Simulation summary

Compound	Symmetry	Method	Largest local moment [μB]	Spontaneous magnetization [T]	E(lowest non-FM order) − E(FM) [meV per magnetic atom]
monoclinic KOs2O6	C2/m	DFT-PBE	0.16	0.00	-1